Simulation summary

compound & symmetry & case & functional & near-Fermi-level density of states (DOS, window half-width ≈ 0.2 eV) [states/eV per atom] \\
\hline
ThFe2 & Fd-3m, No. 227 & spin-unpolarized & r²SCAN & 1.651 \\